HSE06 hybrid DFT gives an O vacancy holding one H in amorphous InGaZnO4 (cooled at 270 K/ps) (remark: a learned potential made the glass; not checked against measurements; leaves out levels buried in the valence band; some of its traps are shallow in r2SCAN, and may ionise in a larger cell) a standard deviation over sites of the filled Kohn-Sham defect level (charge -1) of 0.47 eV.
DFT-LDA predicts that Zr-substituted perovskite SrTiO3 (1 Zr on Ti sites per 4 formula units) ((001) film, +1% epitaxial strain, P1 structure, pseudocubic cell with a ≤ b) (remark: not checked against measurements; for one orientation of the dopants) has a lattice constant a of 3.947 Å, a lattice constant b of 3.947 Å, a lattice constant c of 3.894 Å, a volume per formula unit of 60.67 Å³, a mean bond angle at the anions that join octahedra of 164.3 degrees and a largest deviation of a cell angle from 90° of 0.2 degrees.
RPBE ΔSCF on r²SCAN+rVV10 geometries gives an O atom (bonded to C and Al, and to Ru of the surface) of intact adsorbed AlMe2(OiPr) on pristine Ru(0001) (θ = 0.99 nm⁻²) (remark: not checked against measurements; at best metastable, as a reacted form is lower) a core-level O 1s binding-energy shift (relative to O bonded to C and Al in gaseous AlMe2(OiPr), after adding the adsorbate-free surface's work function) of -0.46 eV.
TASK predicts that V_O with added H near the a-SiO2/a-InGaZnO4 interface (within non-crystalline InGaZnO4, 1.3 Å from interface no. 1) (remark: one site in one model; a metastable level in HSE06; the passivant doesn't stay bonded at the defect; includes a wider rearrangement of the stack; the same calculation in HSE06 missed its lab check) has a transition level above valence band of amorphous InGaZnO4 (+2/+1) of 1.39 eV.